cassiterite (stannic oxide), Ag dopant on a Sn site, charge -1, spin 1, about D2h symmetry, nucleus: Sn with 6 O at 2.02 to 2.08 Å, 3.72 Å from the atom with the most spin, mean of 4 alike by DD-PBE0 on HSE06 geometries (remark: the isotropic part lacks core polarization) → isotropic ¹¹⁹Sn hyperfine coupling a -5.16 MHz, axial ¹¹⁹Sn hyperfine coupling b (A∥ = a + 2b) -2.79 MHz